Calculated properties

transition-state theory on r²SCAN+rVV10 predicts that H2O adsorbed on a full inhibitor layer of methoxytrimethylsilane (bound by SiMe3(OMe) → SiC4H11O* + ½ H2; 2.5 per nm²) on clean ruthenium (0001) surface (1.57 nm² cell, gas at 10 Pa) (remark: this method missed its lab check on layers' densities and losses; includes a rearrangement of the surface; some of the layer's molecules broke further as it was packed) has a log10 of the equilibrium fractional coverage by the intact molecule, ignoring reactions (250 °C) of -8.6.
transition-state theory on rev-vdW-DF2//r²SCAN+rVV10 gives MoCl5 adsorbed on a full inhibitor layer of ethanol (bound by EtOH → C2H5O* + ½ H2; 6.7 per nm²), less one molecule per cell, on bare W(110) (1.48 nm² cell, gas at 10 Pa) (remark: not checked against measurements; each molecule is taken to wait as the bound ion; it binds more strongly between the inhibitors; the adsorbed precursor is ionized, so this holds only at about one per cell; the reference layer relaxed to a lower form; with estimated vibrations) a log10 of the equilibrium fractional coverage by the intact molecule, ignoring reactions (400 °C) of -0.7.
transition-state theory on optB88-vdW//r²SCAN+rVV10 predicts that H2O adsorbed on a full inhibitor layer of bis(dimethylamino)dimethylsilane (bound by SiMe2(NMe2)2 + H* → SiC4H12N* + C2H7N; 1.7 per nm²) on amorphous HfO₂ film surface with an areal OH density of 6.7/nm² (1.19 nm² cell, gas at 10 Pa) (remark: r2SCAN+rVV10 missed its lab check on layers' densities and losses; one patch of a glass that a learned potential made) has a log10 of the equilibrium fractional coverage by the intact molecule, ignoring reactions (250 °C) of -5.8.
transition-state theory on HSE06-D3(BJ)//r²SCAN+rVV10 gives tricarbonyl(cycloheptatriene)molybdenum adsorbed on a full inhibitor layer of bis(dimethylamino)dimethylsilane (bound by SiMe2(NMe2)2 + H* → SiC4H12N* + C2H7N; 1.8 per nm²) on amorphous Al₂O₃ film surface with an areal OH density of 7.2/nm² (1.11 nm² cell, gas at 10 Pa) (remark: not checked against measurements; one patch of a glass that a learned potential made; the slab has a lower form; with estimated vibrations) a log10 of the equilibrium fractional coverage by the intact molecule, ignoring reactions (250 °C) of -8.0.
transition-state theory on ωB97M-V//r²SCAN+rVV10 gives trichloro(cyclopentadienyl)hafnium adsorbed on a full inhibitor layer of acetic acid (bound by AcOH + OH* → C2H3O2* + H2O; 3.4 per nm²), less one molecule per cell, on amorphous SiO₂ film surface with an areal OH density of 4.1/nm² (1.45 nm² cell, gas at 10 Pa) (remark: not checked against measurements; one patch of a glass that a learned potential made; the slab has a lower form; with estimated vibrations) a log10 of the equilibrium fractional coverage by the intact molecule, ignoring reactions (250 °C) of -4.3.
transition-state theory on optB88-vdW//r²SCAN+rVV10 gives bis(dimethylamino)dimethylsilane adsorbed on clean copper (111) surface (0.88 nm² cell, gas at 10 Pa) (remark: not checked against measurements) a log10 of the equilibrium fractional coverage by the intact molecule, ignoring reactions (250 °C) of -7.2.
transition-state theory on r²SCAN+rVV10 gives SiHCl3 adsorbed on amorphous Si₃N₄ with 4.3×10¹⁴ cm⁻² NH₂ and 4.3×10¹⁴ cm⁻² NH (1.16 nm² cell, gas at 10 Pa) (remark: not checked against measurements; includes a surface proton's move; one patch of a glass that a learned potential made; the slab has a lower form) a log10 of the equilibrium fractional coverage by the intact molecule, ignoring reactions (250 °C) of -5.9.
transition-state theory on r²SCAN+rVV10 gives HfCl4 adsorbed on a full inhibitor layer of acetylacetone (enol) (bound by Hacac → C5H7O2* + ½ H2; 3.3 per nm²) on clean molybdenum (110) surface (1.54 nm² cell, gas at 10 Pa) (remark: not checked against measurements; with estimated vibrations) a log10 of the equilibrium fractional coverage by the intact molecule, ignoring reactions (250 °C) of -8.6.